Computed values

Compound & Case & Method & Remark & Anharmonic wavenumber ν̃_anh (Morse approximation) [cm^-1] \\
\hline
α-cristobalite SiO2(101) slab bearing 4.9 single silanols (≡Si-OH) per square nanometer of surface & band of the O-H stretch of weakly hydrogen-bonded OH bonded to B (one mode per cell) at the reacting site before the step B-O-H* + Hf(NMe2)4 → B-O-Hf(NMe2)3* + HNMe2 (earlier: BCl3 binds at O-H and loses Cl as HCl, then H2O replaces the grafted group's Cl with OH, releasing HCl (twice)), A_cell = 1.6 nm² & r²SCAN+rVV10 & such values missed their lab check in r2SCAN+rVV10; rough for a hydrogen-bonded group & 3540 \\